compound  theory  remark  ΔE_rxn (species adsorbed separately) [eV]
reaction Hf(N(CH3)2)2(NH3)(Cp)* → Hf(N(CH3)2)2(Cp)* + NH3* on Hf/N-terminated HfN(100)  RPBE//rev-vdW-DF2  this method puts whole depositions too far uphill  -1.20